First-principles data

formula & space group & theory & density of electronic states at ε$_F$ [per eV per atom] \\
\hline
La$_2$Cu$_3$Al & P6$_3$/mmc & r2SCAN & 0.41 \\
CuSiP$_2$ & I-42d & r2SCAN & 0.59 \\
Sc$_3$AuC & I4/mcm & r2SCAN & 0.87 \\
La$_6$SnSb$_2$Te$_3$ & C2/m & r²SCAN+rVV10 & 0.38 \\
YCd$_3$ & Fm-3m & r2SCAN & 0.31 \\
Pd$_4$B & C2/c & r2SCAN & 0.28 \\
DyPdGe & Pmmn & r2SCAN & 0.31 \\
La$_2$FeAgC & P4/mmm & r2SCAN & 0.58 \\
Sr$_3$Ag$_2$Sn$_3$ & Cmcm & r2SCAN & 0.44 \\
NdPtSb & P6$_3$mc & r2SCAN & 0.25 \\
SrCaCuGe$_2$Si & Fmmm & r2SCAN & 0.16 \\
Fe$_2$Rh$_7$Pt$_2$ & P-1 & r2SCAN & 1.07 \\